YFO (YFeO3) (space group R3c, No. 161) by derived from displacements and Berry phases for the dielectric response (r2SCAN+U) → mean frequency of the polar vibrations 279 cm⁻¹
barium nickel trioxide (BaNiO3) (space group Pnma, No. 62), temperature: 300 by r2SCAN+U → lattice thermal conductivity along c at 300 K by the Boltzmann equation in r2SCAN+U 3.09 W/(m K)
CaZn2As2 (space group P-3m1) by r²SCAN → formation energy -0.81 eV per atom
SrPb2Zn3W2O12 (space group I41/acd) by r2SCAN+U → density 7.84 g/cm³, energy above competing phases 27 meV/atom
vacancy-ordered double perovskite cesium hexabromotellurate(IV) by r2SCAN+rVV10 → density 4.52 g/cm³, energy above competing phases -115 meV/atom, cohesive energy 2.69 eV/atom
(110)-oriented Ta2BiLaCa4O12 surface (space group P1, No. 1) by r²SCAN → surface energy 1.12 J/m²
zinc monosulfide (ZnS) (space group P4_2/mnm, No. 136), temperature: 300 by Boltzmann equation in the hybrid HSE06 → mean lattice thermal conductivity in HSE06 at 300 K 18.2 W/(m K), lattice thermal conductivity in its worst direction at 300 K by the Boltzmann equation in HSE06 16.14 W/(m K), ratio of the best direction's lattice thermal conductivity to the worst's at 300 K by the Boltzmann equation in HSE06 1.38, mean width of the phonons, as a share of their frequency, at 300 K by the Boltzmann equation in HSE06 1.97 %, share of the lattice thermal conductivity that is tunnelling between modes at 300 K by the Boltzmann equation in HSE06 0.68 %; vs expt.: ZnS (phase not stated): thermal conductivity 0.27 W/(cm K) (300 K, pulse method)
TiGe7O16 (space group P-4) by r²SCAN → lattice thermal conductivity along a at 300 K by the Boltzmann equation in r2SCAN 7.28 W/(m K), lattice thermal conductivity along b at 300 K by the Boltzmann equation in r2SCAN 7.28 W/(m K), lattice thermal conductivity along c at 300 K by the Boltzmann equation in r2SCAN 3.39 W/(m K), free path beyond which half of the heat is carried at 300 K by the Boltzmann equation in r2SCAN 16.0 nm, mean lattice thermal conductivity with one isotope of each element at 300 K by the Boltzmann equation in r2SCAN 6.06 W/(m K), share of the heat-carrying phonons' scattering that is by four-phonon collisions at 300 K by the Boltzmann equation in r2SCAN 44.0 %